DFT results

| Formula | Space group | Case | Theory | Result | experiment |
|---|---|---|---|---|---|
| Zr3HfO8 | P-42m | point defect Ti_Zr (site 1 of 2), sublattice concentration 1/6 | GGA-PBE | lattice constant a 5.101 angstrom; length of lattice vector c 5.154 angstrom; mean dopant-site bond length (CN = 4) 1.885 angstrom; per-atom volume change ΔV/V0 -2.413 % | - |
| WReO6 | P4/mmm | V substituting for Re, 1 in 4 | GGA-PBEsol | lattice constant a 5.358 angstrom; length of lattice vector c 3.770 angstrom; mean dopant-site bond length (CN = 6) 1.889 angstrom; per-atom volume change ΔV/V0 -0.410 % | - |
| BiCuSeO | P4/nmm | As substituting for Se, 1 in 8 | r²SCAN | lattice constant a 3.919 angstrom; length of lattice vector c 9.074 angstrom; mean dopant-site bond length (CN = 4) 2.430 angstrom; per-atom volume change ΔV/V0 0.402 % | - |
| zinc blende mercury selenide | - | - | GGA-PBEsol | lattice constant a 6.138 angstrom; ρ_calc 8.029 g/cm^3; mean nearest-neighbor separation 2.658 angstrom; average distance from Se to its 4 nearest neighbors 2.658 angstrom | a = 6.07 Å (zinc blende, 300 K), density = 8.239 g/cm³ (tiemannite, X-ray) |
| SnRh | P213 | - | GGA-PBEsol | lattice constant a 5.137 angstrom; ρ_calc 10.86 g/cm^3; mean nearest-neighbor separation 2.689 angstrom; minimum distance between any two atoms 2.689 angstrom | a = 5.133 Å (FeSi type (B20)) |
| GeSi2N4 | Cc | point defect B_Ge, sublattice concentration 1/4 | GGA-PBEsol | lattice constant a 6.468 angstrom; cell length b 9.184 angstrom; length of lattice vector c 5.618 angstrom; mean dopant-site bond length (CN = 4) 1.592 angstrom; per-atom volume change ΔV/V0 -3.973 % | - |
| potassium hexafluorobismuthate | P42/mcm | point defect Sn_Bi, sublattice concentration 1/4 | GGA-PBEsol | lattice constant a 5.413 angstrom; length of lattice vector c 9.679 angstrom; mean dopant-site bond length (CN = 6) 1.987 angstrom; per-atom volume change ΔV/V0 -0.662 % | - |
| SnGeSe2 | P21/m | - | rev-vdW-DF2 | lattice constant a 4.441 angstrom; cell length b 4.044 angstrom; length of lattice vector c 11.40 angstrom; ρ_calc 5.667 g/cm^3; mean nearest-neighbor separation 2.653 angstrom; β (conventional cell) 90.60 deg | - |